We ran SevenNet-l3i5 (machine-learned potential) on TiSiC2 (space group P3m1, trigonal) (P3m1 ordering, 38% unlike pairs) and found that its ΔE_f is -0.15 eV/atom. We ran PBE0@PBE on K3Ta2NbO9 (potassium tantalum niobium oxide) (space group P4/mmm, tetragonal) (+6.75% shear, axes [100] and [001]) and found that its calculated smallest direct gap is 4.529 eV.